Computed values

- amorphous Si<sub>3</sub>N<sub>4</sub>, surface groups: 4.3 NH<sub>2</sub>/nm² + 4.3 NH/nm², reaction Mo(CO)6 → Mo(CO)5* + CO at a full inhibitor layer of benzenethiol (bound by PhSH + NH2* → C6H5S* + NH3; 3.4 per nm²), less one molecule per cell,, 1.16 nm² cell: r2SCAN+rVV10 (remark: an unconfirmed saddle; one patch of a glass that a learned potential made; the slab has a lower form) Bader charge on the reacting N atom in the transition state -1.59 e, Bader charge on the reacting Mo atom in the transition state 1.46 e, Bader charge on the reacting C atom in the transition state 1.09 e